Calculated properties

formula & case & method & remark & transition level above valence band of monoclinic ZrO2 (+1/0) [eV] & transition level above valence band of monoclinic ZrO2 (0/-1) [eV] & transition level above valence band of monoclinic ZrO2 (-1/-2) [eV] \\
\hline
O vacancy in the near-interface region of crystalline monoclinic ZrO₂(001) on amorphous SiO₂ & 1.8 Å into the monoclinic ZrO2 from interface 2, at a site bonded to 3 Zr & TASK & one site in one model; the same calculation in HSE06 missed its lab check & 3.84 & 4.79 & 4.81 \\